DFT results

Q: What does DFT-r2SCAN give for Hf2MgSc3 (P4/mmm)?
A: The resistivity times mean free path along worst axis is 46.5 ×10⁻¹⁶ Ω m².

Q: What does DFT-r2SCAN give for Zn11AgSc (C2/m)?
A: The interband ε2 (3 eV) is 21 and the interband ε2 (5 eV) is 3.9.

Task: estimate the r2SCAN+rVV10 result for PdAg2Rb3Cl9 (P-3m1).
Answer: volume 25.3 Å³/atom

Task: estimate the r2SCAN+rVV10 shifted to the HSE06 gap result for TcTlCsBr6 (C2).
Answer: refractive index at long wavelengths 2.03, electronic permittivity 4.11, refractive index at 589 nm 2.35, birefringence at long wavelengths 0.144, birefringence at 589 nm 0.430 and onset of direct absorption at 1 per μm 2.32 eV

Task: estimate the DFT-r2SCAN result for ZnSeO4 (Pmn2_1).
Answer: mean Bader charge (Zn) 1.47 e, mean Bader charge (Se) 2.98 e and mean Bader charge (O) -1.11 e

Q: What does r2SCAN shifted to the HSE06 gap give for Cs3PtO4 (I4/mmm)?
A: The refractive index at 589 nm (across c) is 2.75 and the refractive index at 589 nm (along c) is 2.01.

Q: What does DFT-r2SCAN give for Hf3InF15 (R-3c)?
A: The nearest neighbours (Hf–F) is 2.08 Å and the nearest neighbours (In–F) is 2.08 Å.

Q: What does DFT-HSE06 give for W2Mn2Ca3O12 (P1)?
A: The calculated least direct gap is 2.76 eV and the calculated band gap with spin-orbit coupling is 2.62 eV.

Task: estimate the DFT-r2SCAN result for Ca2Tl2O5 (Cmc2_1).
Answer: energy above hull 0.0 meV/atom, cohesive energy 4.39 eV/atom, density 7.43 g/cm³ and formation energy with spin-orbit coupling -1.867 eV/atom

Q: What does r2SCAN+rVV10 give for C12H12N2O16Yb2 (P-1)?
A: The elastic constant (C45) is -5.1 GPa, the elastic constant (C46) is -17.3 GPa and the elastic constant (C56) is -1.3 GPa.

Q: What does DFT-r2SCAN give for Al2Zn3Ag4 (P-1)?
A: The electrons per atom (filled shells, Ag 4d) is 9.8, the band centre from the Fermi level (filled shells, Ag 4d) is -5.63 eV, the electrons per atom (filled shells, Zn 3d) is 10, the band centre from the Fermi level (filled shells, Zn 3d) is -7.97 eV, the electrons per atom (filled shells, Al 3p) is 3.0 and the band centre from the Fermi level (filled shells, Al 3p) is -3.94 eV.

Q: What does DFT-r2SCAN give for Ga8Rh3Sc3 (Immm)?
A: The permittivity at 633 nm (ε1) is 3.6 and the permittivity at 633 nm (ε2) is 21.

Task: estimate the r2SCAN shifted to the HSE06 gap result for CuAcAsH (P3m1).
Answer: refractive index at long wavelengths 3.52, electronic permittivity 12.4, refractive index at 589 nm 4.86, birefringence at long wavelengths 0.033, birefringence at 589 nm 0.839 and onset of direct absorption at 1 per μm 1.60 eV

Q: What does DFT-r2SCAN give for ScCrN2 (R-3m)?
A: The electrons per atom (filled shells, Sc 3d) is 1.5, the band centre from the valence band top (filled shells, Sc 3d) is -3.67 eV, the electrons per atom (filled shells, Cr 3d) is 4.3, the band centre from the valence band top (filled shells, Cr 3d) is -2.53 eV, the electrons per atom (filled shells, N 2p) is 4.3 and the band centre from the valence band top (filled shells, N 2p) is -3.75 eV.

Task: estimate the DFT-r2SCAN result for La6CoIrIn2 (I4/mmm).
Answer: absorption of a small sphere in water (400 to 700 nm) 20 μm²/μm³ and absorption of a small sphere in water (700 to 1350 nm) 6.0 μm²/μm³

Q: What does DFT-r2SCAN give for Cd2Tb (P6/mmm)?
A: The states at the Fermi level is 0.62 per eV per atom.

Task: estimate the r2SCAN+rVV10 result for Sc5BiTe4 (Immm).
Answer: wavelength (dip in reflectance) 570 nm and reflectance (dip in reflectance) 26 %

Task: estimate the DFT-r2SCAN result for Al12Pt6Sr (R-3m).
Answer: mean Bader basin volume (Sr) 20.1 Å³, mean Bader basin volume (Pt) 34.3 Å³ and mean Bader basin volume (Al) 8.4 Å³

Q: What does DFT-r2SCAN give for Pt3Ir3Hf2 (Pmmm)?
A: The nearest neighbours (Hf–Ir) is 2.77 Å, the nearest neighbours (Ir–Pt) is 2.78 Å and the nearest neighbours (Pt–Pt) is 2.80 Å.

Task: estimate the DFT-r2SCAN result for BaSrPtAu (P3m1).
Answer: unscreened plasma energy of free electrons 4.18 eV, least unscreened plasma energy over polarisations 2.64 eV, lowest plasmon 7.97 eV, plasmonic quality −ε1/ε2 at 633 nm 0.38, sunlight absorbed by an opaque piece 52 % and daylight through a 10 nm film 54 %

Task: estimate the r2SCAN+rVV10 result for BiCuP2Se6 (R-3).
Answer: mean Bader basin volume (Bi) 24.2 Å³, mean Bader basin volume (Cu) 16.8 Å³, mean Bader basin volume (P) 15.2 Å³ and mean Bader basin volume (Se) 30.1 Å³

Task: estimate the r2SCAN+rVV10 result for BeHoCsS3 (Cmcm) (remark: 4f levels left out).
Answer: calculated band gap 2.95 eV

Task: estimate the DFT-r2SCAN result for Ni6NbMg (P4/mmm).
Answer: nearest neighbours (Nb–Ni) 2.54 Å, nearest neighbours (Ni–Ni) 2.54 Å and nearest neighbours (Mg–Ni) 2.56 Å

Task: estimate the r2SCAN+U+rVV10 result for TlCu(CO3)(OH) (P6_3/m).
Answer: mean Bader charge (Tl) 0.77 e, mean Bader charge (Cu) 1.28 e, mean Bader charge (H) 0.57 e, mean Bader charge (C) 2.35 e and mean Bader charge (O) -1.24 e